Simulation summary

We ran r2SCAN+rVV10 on Zr(NEtMe)4 adsorbed on bare GaN(10-10) (non-dissociative adsorption, θ = 0.55 nm⁻²) (remark: partly dissociated, with a bond stretched by over 18%) and found that its shortest Zr(adsorbate)-N(surface) bond length is 2.18 Å, its shortest N(adsorbate)-Ga(surface) bond length is 1.97 Å, its maximum adsorption-induced Zr–N bond length change is 0.373 Å and its maximum adsorption-induced C–N bond length change is 0.048 Å.